Computed values

## amorphous Ga$_{2}$O$_{3}$ (a-Ga$_{2}$O$_{3}$), O atom (bonded to 3 Ga; 2.49 Å from the defect) at an O vacancy with one H 2.3 Å away (charge -1; as H on metal; the missing O was bonded to 3 Ga; the metals nearest to the vacant site are Ga at 1.0 Å, Ga at 1.7 Å, Ga at 3.0 Å, Ga at 3.5 Å and Ga at 3.6 Å)
HSE06 on r2SCAN geometries results
remark: such values missed their lab check; a learned potential made the glass; metals trap two of the electrons; includes a lasting rearrangement of the glass
¹⁷O quadrupolar coupling constant C_Q: 6.42 MHz

## a-GaZnO (Ga:Zn = 2:1), Ga atom (neighbours O at 1.83, 1.83, 1.85 and 1.89 Å; nearest metal Ga at 2.85 Å; 3.35 Å from the defect) at interstitial H (charge +1; as a hydroxyl; nearest metals Zn at 2.4 Å, Ga at 2.5 Å, Ga at 2.8 Å, Ga at 2.8 Å and Ga at 2.9 Å)
LAK on r2SCAN geometries results
remark: such values missed their lab check; a learned potential made the glass; includes a lasting rearrangement of the glass
⁷¹Ga quadrupole coupling constant (C_Q): 16.4 MHz
asymmetry parameter η of the electric field gradient tensor: 0.82

## V at an W site in a-W$_{36}$Si$_{14}$N$_{50}$, mean over sites
RPBE on r2SCAN geometries results
remark: not checked against measurements; a learned potential made the glass; sites were chosen for an easy hop of the host's atom
energy barrier for hopping into an adjacent W vacancy: 0.81 eV

## alpha-quartz SiO2 [P3221], Ga on Si's site next to interstitial Li, in its lowest form at each charge
HSEsol results
remark: not checked against measurements
relaxation volume for q = +1, E$_{F}$ at the VBM: 12.4 Å3
Ω$_{rel}$ for q = +1 with E$_{F}$ at the conduction-band minimum: 29.1 Å3

## Si$_{0.5}$Ge$_{0.5}$(100) with OH and H coadsorbed at the Si and Ge sites, respectively, of every dimer, on alternate sides of the row, surface O atom (bonded to Si, and to Hf of the adsorbate; level with the adsorbate-free surface's top heavy atom) beside reacted Hf(NMe2)4 (turned into C8H25HfN4 (with H from the slab, on O)), coverage 0.82 per nm²
HSE06 ΔSCF on r2SCAN+rVV10 geometries results
remark: its lab check passed, but had no case like this; one random arrangement of the alloy; other products may be lower
binding energy E$_{b}$ of the oxygen 1s level with respect to the vacuum level of the surface without adsorbates (calibrated to one measured line): 534.78 eV

## O-site vacancy in amorphous quaternary In–Ga–Zn–O, In:Ga:Zn = 5:1:6, 26 sampled sites that can trap electrons, Fermi level at the conduction band minimum
DFT-r2SCAN results
remark: a learned potential made the glass; not checked against measurements
fraction of sites with thermodynamically stable charge state +2: 88 %
fraction of sites with thermodynamically stable charge state 0: 12 %

## polar orthorhombic (Pca21) ZrO$_{2}$ with V on 3.12% of the cation sites and N on 1.56% of the anion sites, stress-free, one quasi-random Zr31VO63N cell, single domain, axis 1 the long one and 3 along the polarization as counted from fluorite
DFT-HSE06 results
remark: not checked against measurements
piezoelectric constant e$_{31}$: -2.34 C/m²
piezoelectric constant e$_{32}$: -1.91 C/m²
piezoelectric constant e$_{15}$: -0.43 C/m²
piezoelectric constant e$_{24}$: 0.64 C/m²

## hexagonal CdSe (cadmium(II) selenide) [P6$_{3}$mc, hexagonal], Zn_Cd at the (0001) I2 stacking fault, charge 0, relative to its site in the bulk
PBEsol on rescaled r2SCAN geometries (VASP) results
remark: not checked against measurements
E$_{seg}$ (cubic stacking, 0.4 Å from the fault midplane toward the cation face): -0.005 eV
E$_{site}$ (cubic stacking, 3.1 Å from the fault midplane toward the anion face): -0.008 eV

## Hf(NMe2)4 adsorbed on InP(100)-(2×2), ending in P dimers with one H each, coverage 0.72 per nm², intact
r2SCAN+rVV10 results
distortion energy of the surface on adsorption: 0.02 eV
adsorbate contribution to the deformation energy: 0.42 eV
interaction energy of the strained adsorbate and surface in the distortion/interaction analysis: -1.45 eV
change in nonlocal dispersion energy on adsorption: -0.70 eV

## step acac → CH$_{3}$C(O)CHC(CH$_{2}$)O + H with all species adsorbed on iridium (100), acac: acetylacetonate
harmonic transition-state theory on rev-vdW-DF2 results
remark: this method missed its lab check on barriers
base-10 logarithm of the forward reaction rate constant in s⁻¹ at 200 °C: 7.8
base-10 logarithm of the forward reaction rate constant in s⁻¹ at 300 °C: 8.6
base-10 logarithm of the forward reaction rate constant in s⁻¹ at 400 °C: 9.1
log10 of the reverse reaction rate per site in s⁻¹ at unit coverages and 300 °C: 3.7

## hydroxylated α-Al2O3(0001), with 15.3 bridging OH per nm², C atom (in C8H17Cu2N2; bonded to H, N and 2 C; one of 2 alike) of the adsorbed product of the step O-H* + [Cu(iPr-amd)]2 → O-Cu2(iPr-amd)* + HiPr-amd (iPr-amd = N,N'-diisopropylacetamidinato), coverage 0.73 per nm²
r2SCAN ΔSCF on r2SCAN+rVV10 geometries results
remark: its lab check passed, but had no case like this; the product may have lower forms
binding energy E$_{b}$ of the carbon 1s level with respect to the vacuum level of the surface without adsorbates (calibrated to one measured line): 290.29 eV

## acetic acid adsorbed on amorphous Si3N4 with 4.3 F and 4.3 NH per nm², coverage 0.86 per nm², intact
ωB97M-V//r2SCAN+rVV10 results
remark: not checked against measurements; one small patch, and a learned potential made the glass; the surface is metastable, as it has a lower form; at best metastable, as a reacted form is lower in r2SCAN+rVV10
adsorption energy (negative if bound): -0.80 eV